Task: estimate the DFT (r2SCAN) result for MgNiAl5 in #139.
Answer: magnetic moment 0.00 Bohr magnetons per atom

Q: What does r2SCAN+rVV10 give for WNi3P5 in #160?
A: The magnetic moment is 0.00 Bohr magnetons per atom.